DFT results

Compound; Symmetry; Theory; Result
Ra2Hf6N9; P-1; DFT (r2SCAN); total magnetic moment per atom 0.0 μ_B/atom
YPt2Sn(10-12) surface; P6_3/mmc; DFT (r2SCAN); work function Φ 3.9 eV
RaAcS2; Fd-3m; DFT (r2SCAN); volume 32 Å3/atom
Sr2Zr3O8(110) surface; C2/m; DFT (r2SCAN); specific surface energy 1.1 J/m^2